{"formula": "Hf on In's site near the interface of amorphous HfO2 on amorphous In2O3", "case": "4.1 Å into the amorphous In2O3 from interface 1, at a site bonded to 6 O, Fermi level at the VBM of amorphous In2O3, against hcp Hf and tetragonal In", "xc": "r²SCAN", "remark": "one site in one model; not checked against measurements", "formation energy (charge +1) [eV]": -7.09}
{"formula": "Si vacancy near the Si₄O₅N₂/Si(001) interface", "case": "1.0 Å into the Si from interface 1, at a site bonded to 1 O + 3 Si, Fermi level at the VBM of Si, against Si", "xc": "r²SCAN", "remark": "one site in one model; a nearby site is lower; a lower state of another sort isn't counted; not converged with the cell's size; not checked against measurements", "formation energy (charge -2) [eV]": 5.19}
{"formula": "Ru(tmm)(CO)2 adsorbed on Al/Ru-terminated RuAl(110)", "case": "tmm: trimethylenemethane", "xc": "optB88-vdW//rev-vdW-DF2", "remark": "the same calculation in rev-vdW-DF2 missed its lab check", "formation energy (against Ru(s), CH4(g), H2O(g) and H2(g)) [eV]": 5.36}
{"formula": "HfH(NH2)CpCl2 adsorbed on Hf/N-terminated HfN(100)", "xc": "RPBE//rev-vdW-DF2", "remark": "the same calculation in rev-vdW-DF2 missed its lab check", "formation energy (against Hf(s), CH4(g), HCl(g), NH3(g) and H2(g)) [eV]": -0.33}
{"formula": "Co(iPr-dad) adsorbed on Co/Si-terminated CoSi(100) precovered with 15.4 Si per nm²", "case": "1.56 nm² cell, iPr-dad: 1,4-diisopropyl-1,4-diazabutadiene", "xc": "optB88-vdW//rev-vdW-DF2", "remark": "the same calculation in rev-vdW-DF2 missed its lab check on clean surfaces; the surface itself rearranges; the layer rearranges into a higher form than its reference, and a lower one may exist; the layer is metastable", "formation energy (against Co(s), CH4(g), NH3(g) and H2(g)) [eV]": 5.02, "change in adsorption energy from the clean surface (positive if weaker) [eV]": -0.64}
{"formula": "N on O's site near the interface of amorphous Al2O3 on amorphous InGa3Zn2O8", "case": "2.5 Å into the amorphous InGa3Zn2O8 from interface 1, at a site bonded to 2 Ga + 2 Zn, Fermi level at the VBM of amorphous InGa3Zn2O8, against N2 molecules and O2 molecules", "xc": "r²SCAN", "remark": "one site in one model; includes a wider rearrangement of the stack; not converged with the cell's size; an unsure charge correction; not checked against measurements", "formation energy (charge +5) [eV]": -2.22, "formation energy (charge +4) [eV]": -0.11, "formation energy (charge +3) [eV]": 1.03, "formation energy (charge +2) [eV]": 2.14}
{"formula": "HCO/Ir(211) with 1.6 acac nm⁻² preadsorbed", "case": "1.82 nm² cell, acac: acetylacetonate", "xc": "r2SCAN+rVV10//rev-vdW-DF2", "remark": "the same calculation in rev-vdW-DF2 missed its lab check on clean surfaces; the layer has a lower arrangement that the search missed; the search may have missed a lower arrangement of the layer", "formation energy (against CH4(g), H2O(g) and H2(g)) [eV]": 0.75}
{"formula": "interstitial O₂ molecule in a-InZnO with In:Zn = 1:1", "case": "avg. of sites next to voids, EC − EF = 0, ref. O₂(g)", "xc": "HSE06 (relaxed in HSE06)", "remark": "a learned potential made the glass; not checked against measurements, and a related check on crystals missed; without dispersion", "formation energy (charge 0) [eV]": 1.42}
{"formula": "BH₂ on Ru(0001) with 3.1 Me-amd nm⁻² preadsorbed", "case": "1.59 nm² cell, Me-amd: N,N'-dimethylacetamidinate", "xc": "rev-vdW-DF2", "remark": "this method missed its lab check on clean surfaces", "formation energy (against BH3(g) and H2(g)) [eV]": -2.04}
{"formula": "V_O near the a-SiO₂/β-Ga₂O₃(-201) interface", "case": "0.4 Å into the amorphous SiO2 from interface 2, at a site bonded to 2 Ga + 1 Si, Fermi level at the VBM of β-Ga2O3, against O2 molecules", "xc": "r²SCAN", "remark": "one site in one model; not checked against measurements", "formation energy (charge +2) [eV]": -0.67, "formation energy (charge +1) [eV]": 1.84, "formation energy (charge 0) [eV]": 4.61}
{"formula": "C on Si's site near the interface of nitrided SiO2 on the polar faces of 4H-SiC", "case": "0.9 Å into the amorphous SiO2 from interface 2, the C face, (000-1), of 4H-SiC against nitrided SiO2, at a site bonded to 1 C + 3 O, Fermi level at the VBM of 4H-SiC, against graphite and Si", "xc": "HISS", "remark": "one site in one model; includes a wider rearrangement of the stack; not checked against measurements", "formation energy (charge 0) [eV]": 5.37}
{"formula": "interstitial hydrogen near the interface of SiO₂ with Si₀.₅Ge₀.₅(001) pseudomorphically strained to Si", "case": "5.4 Å into the amorphous SiO2 from interface 1, bonded to 1 O at charge +1, bonded to 1 Si at charge -1, Fermi level at the VBM of Si0.5Ge0.5, against H2 molecules", "xc": "HISS", "remark": "one site in one model; its depth differs with its charge; not checked against measurements", "formation energy (charge +1) [eV]": 1.21, "formation energy (charge -1) [eV]": 2.45}